DFT results

PW91 gives tetragonal copper aluminum disulfide in I4̄2d (at the lattice parameters of CuAlSe₂) a calculated smallest direct gap of 0.957 eV. Experiment gives unstrained CuAlS2 (chalcopyrite, I-42d) a band gap of 3.35 eV.
PET-MAD-S 1.6+D3(BJ) (machine-learned potential) gives trigonal Mo₂SSe₂Te in P3m1 (ε_biax = +0.75% in the (0001) plane) an energy relative to the unstrained cell of 1.147 meV/atom and a mean in-plane stress, positive in tension of 1.215 GPa.